Computed values

CaH2O2 [P21/c], neutral H vacancy (site 2 of 2), 40-atom cell; MGGAC; total spin magnetic moment of the cell 1 μB; largest local spin magnetic moment μ_spin 0.737 μB
In8PAs6Sb [Cm], Ti substituting for In (site 8 of 8), 1 in 16; SCAN+rVV10; total spin magnetic moment of the cell 0.925 μB; largest local spin magnetic moment μ_spin 0.792 μB
tetragonal Cu2CdGeSe4, Ru replacing Cu (Ru_Cu), x_Ru = 6.25%; HSE06 hybrid DFT; total spin magnetic moment of the cell 3 μB; largest local spin magnetic moment μ_spin 2.029 μB
L12 AuCu3 [Pm-3m], Cr substituting for Au, 1 in 8; DFT (PBEsol) (remark: doubtful); total spin magnetic moment of the cell 3.389 μB
Li3BiO4 [P2/c], F replacing O (F_O) (6-fold site), x_F = 12.5%; DFT (PBEsol) (remark: doubtful: the moment doesn't fit the electron count, so bands are partly filled on this k-mesh); total spin magnetic moment of the cell 0.820 μB; largest local spin magnetic moment μ_spin 0.175 μB
TaV3Ga2C2 [P3m1], Fe substituting for V (site 1 of 3), 16.7% Fe; LAK (remark: doubtful); total spin magnetic moment of the cell 2.8 μB
Cr5Al [Cmmm], Ge replacing Al (Ge_Al), substitution level 1/4; LDA (VWN) (remark: doubtful: the moment doesn't fit the electron count, so bands are partly filled on this k-mesh); total spin magnetic moment of the cell 10.76 μB; largest local spin magnetic moment μ_spin 1.754 μB
HgTeSe2, As replacing Se (As_Se) in a sheet, substitution level 1/24; DFT (PBEsol); total spin magnetic moment of the cell 1 μB; largest local spin magnetic moment μ_spin 0.099 μB
In3Ga2As3Sb2 [F222], Fe replacing Ga (Fe_Ga), substitution level 1/6; DFT (PBEsol) (remark: doubtful: the moment doesn't fit the electron count, so bands are partly filled on this k-mesh); total spin magnetic moment of the cell 3.375 μB; largest local spin magnetic moment μ_spin 2.704 μB
tetragonal SrHfO3 [I4/mcm], Na replacing Hf (Na_Hf), substitution level 1/6; HSE06 hybrid DFT (remark: doubtful); total spin magnetic moment of the cell 0.500 μB; largest local spin magnetic moment μ_spin 0.096 μB
NaAcFeH6 [P3m1], neutral vacancy on the Na sublattice (V_Na), 54-atom supercell; MS0; total spin magnetic moment of the cell 1 μB; largest local spin magnetic moment μ_spin 0.252 μB
NaCl-type SnSe, Nb replacing Sn (Nb_Sn), x_Nb = 6.25%; DFT (PBEsol) (remark: doubtful: the moment doesn't fit the electron count, so bands are partly filled on this k-mesh); total spin magnetic moment of the cell 1.631 μB; largest local spin magnetic moment μ_spin 1.125 μB
MgZnSe2 [Cm], neutral vacancy on the Mg sublattice (V_Mg) (site 2 of 4), 32-atom supercell; r2SCAN+D4; total spin magnetic moment of the cell 2 μB; largest local spin magnetic moment μ_spin 0.331 μB
HgZn3S3Te [P3m1], P replacing Te (P_Te), substitution level 1/4; r2SCAN+D4 (remark: doubtful: the moment doesn't fit the electron count, so bands are partly filled on this k-mesh); total spin magnetic moment of the cell 0.556 μB; largest local spin magnetic moment μ_spin 0.092 μB
Cd2SnO4 [Pbam], Mo replacing Sn (Mo_Sn), substitution level 1/4; r2SCAN meta-GGA (remark: doubtful: the moment doesn't fit the electron count, so bands are partly filled on this k-mesh); total spin magnetic moment of the cell 1.812 μB; largest local spin magnetic moment μ_spin 1.120 μB
PoSbBr [P3m1], Ta replacing Po (Ta_Po), substitution level 1/9; rVV10 (remark: doubtful: the moment doesn't fit the electron count, so bands are partly filled on this k-mesh); total spin magnetic moment of the cell 0.504 μB; largest local spin magnetic moment μ_spin 0.167 μB
Zn3Mo2O9 [P21/m], Hf replacing Mo (Hf_Mo) (site 2 of 2), substitution level 1/4; r2SCAN+rVV10; total spin magnetic moment of the cell 2 μB; largest local spin magnetic moment μ_spin 0.455 μB
Sc2S3 [Fddd], Pt replacing Sc (Pt_Sc) (site 1 of 2), substitution level 1/16; DFT (PBEsol) (remark: doubtful: the moment doesn't fit the electron count, so bands are partly filled on this k-mesh); total spin magnetic moment of the cell 0.500 μB; largest local spin magnetic moment μ_spin 0.167 μB
matlockite-type BaFCl, neutral vacancy on the F sublattice (V_F), 24-atom supercell; r2SCAN meta-GGA; total spin magnetic moment of the cell 0.999 μB; largest local spin magnetic moment μ_spin 0.031 μB
beta-Ga2O3, Ca replacing Ga (Ca_Ga) (4-fold site), substitution level 1/12; MS1; total spin magnetic moment of the cell 1 μB; largest local spin magnetic moment μ_spin 0.206 μB
alpha-Li3Sb, Hg replacing Li (Hg_Li) (9-fold site), x_Hg = 4.17%; DFT (PBEsol) (remark: doubtful); total spin magnetic moment of the cell 0.177 μB; largest local spin magnetic moment μ_spin 0.024 μB
Ti4Pt4Ge3Si [R3m], Ag replacing Pt (Ag_Pt) (site 4 of 4), substitution level 1/12; r2SCAN meta-GGA; total spin magnetic moment of the cell 1 μB; largest local spin magnetic moment μ_spin 0.174 μB
Ba2SrSeO6 [Fm-3m], P substituting for O, 1 in 24; LMBJ; total spin magnetic moment of the cell 1 μB; largest local spin magnetic moment μ_spin 0.401 μB
Lu2MoO6 [I-42m], Zr replacing Lu (Zr_Lu), substitution level 1/8; DFT (PBEsol) (remark: doubtful: the moment doesn't fit the electron count, so bands are partly filled on this k-mesh); total spin magnetic moment of the cell 0.553 μB; largest local spin magnetic moment μ_spin 0.107 μB